Sc6PdGa5 (Cmmm) by r2SCAN -> bulk resistivity times mean free path along the axis where the product is largest 34.3 ×10⁻¹⁶ Ω m²
Na3NpV2Se6 (C2/m) by r2SCAN -> bulk resistivity times mean free path along the axis where the product is largest 192 ×10⁻¹⁶ Ω m², transport spin polarization 100 %
ordered Ba0.5Ca0.5Zn (Pmc21) by r2SCAN -> average net Bader charge per Ba atom 1.06 e, average net Bader charge per Ca atom 1.26 e, average net Bader charge per Zn atom -1.16 e
Eu2CuGe4O12 (P-1) by HSE06 -> calculated minimum direct band gap 3.10 eV
VNi4Al3 (P4/mmm) by r2SCAN -> density of states at the Fermi level 0.53 per eV per atom
La2MgAl7 (P-4m2) by r2SCAN -> nearest-neighbour spacing d(Al–Al) 2.55 angstrom, nearest-neighbour bond length d(Mg–Al) 2.72 angstrom, nearest-neighbour bond length d(La–Al) 3.34 angstrom
La3Mg7Sn4 (C2/m) by r2SCAN -> second-order elastic constant C11 111 GPa, second-order elastic constant C12 27.0 GPa, second-order elastic constant C13 19.8 GPa, second-order elastic constant C22 102 GPa, second-order elastic constant C23 40.3 GPa, second-order elastic constant C33 77.5 GPa
Mg2MnSbO6 (P21/m) by HSE06 -> calculated minimum direct band gap 2.71 eV, calculated SOC-corrected band gap 2.51 eV
Ba8In2Si (C2/m) by r2SCAN -> ⟨V_Bader⟩(Ba) 38.6 Å3, ⟨V_Bader⟩(In) 65.1 Å3, ⟨V_Bader⟩(Si) 56.9 Å3
Rb2LiCaI5 (Cmc21) by r2SCAN+rVV10 -> EFG tensor eigenvalue V_zz for Li 0.097 ×10²¹ V/m², EFG asymmetry parameter η at the Li site 0.48, magnitude of e²qQ/h at the Li site 0.094 MHz, highest nuclear quadrupole resonance frequency of lithium 0.049 MHz, EFG tensor eigenvalue V_zz for Ca -1.36 ×10²¹ V/m², EFG asymmetry parameter η at the Ca site 0.62
Y2RuAgC (P4/mmm) by r2SCAN -> volume per atom 19.3 Å³/atom
C16H6CuN8 (P-1) by r2SCAN+rVV10 -> partial DOS of Cu 3d states at E_F per eV and Cu atom 0.36, partial DOS of C 2p states at E_F per eV and C atom 0.082, partial DOS of N 2p states at E_F per eV and N atom 0.11, partial DOS of H 1s states at E_F per eV and H atom 0.00
VWO4 (Pna21) by r2SCAN+U -> dE_g/dP -17.5 meV/GPa, calculated band gap volume deformation potential 4.08 eV, d(log moment)/d(log volume) 0.07, modulus of hydrostatic compression 232 GPa
AgAl2O2(AsO4) (C2/c) by r2SCAN -> theoretical density 4.39 g/cc
YCoAl11 (C2/m) by r2SCAN -> Drude plasma frequency 5.38 eV, root mean square (RMS) electron velocity on the Fermi surface 6.57 ×10⁵ m/s, ρ·λ 12.2 ×10⁻¹⁶ Ω m², smallest principal plasma frequency 4.27 eV, maximum plasma frequency 6.46 eV, ρλ along the most favorable axis 8.80 ×10⁻¹⁶ Ω m²
Zr4CoZn3 (P4/mmm) by r2SCAN -> EFG tensor eigenvalue V_zz for Co -1.97 ×10²¹ V/m², EFG asymmetry parameter η at the Co site 0.00, magnitude of e²qQ/h at the Co site 20.0 MHz, highest nuclear quadrupole resonance frequency of cobalt 4.29 MHz
MnAlSi (I4mm) by r2SCAN -> nearest-neighbour bond length d(Mn–Si) 2.40 angstrom, nearest-neighbour bond length d(Al–Si) 2.49 angstrom
Na4(O2)F5 (C2/m) by r2SCAN -> volume per atom 12.2 Å³/atom
Ba2ZrS4 (I4/mmm) by r2SCAN+rVV10 -> volume per atom 27.7 Å³/atom
As2TeSe2 (R3m) by r2SCAN+rVV10 -> shear modulus of elasticity 22.3 GPa, Young's modulus 56.3 GPa, Poisson's ratio ν 0.26, theoretical density 5.84 g/cc, modulus of hydrostatic compression 34.9 GPa, universal anisotropic index 1.7
OsCl3F (Pmma) by r2SCAN+rVV10 -> b-axis hole mass m_h,b 1.7 m_e, a-axis hole mass m_h,a 4.1 m_e, m_h* (∥ c) 6.5 m_e
ordered CaIn0.5Ga0.5 (P4/mmm) by r2SCAN -> real part ε_1 of the complex permittivity for 633 nm light -11, imaginary part of the dielectric constant at a wavelength of 633 nm 11
FrMoBr6 (C2/c) by HSE06 -> calculated minimum direct band gap 1.00 eV
Cs5Cu3I2Cl6 (Cmcm) by r2SCAN+rVV10 -> electron density-of-states effective mass 0.41 m_e, N_C (300 K) 6.5e+18 cm^-3, spacing of the two lowest CBs 0.91 eV, hole effective mass m_h* 6.6 m_e, hole DOS effective mass 6.4 m_e, 300 K effective density of valence-band states N_V 4.1e+20 cm^-3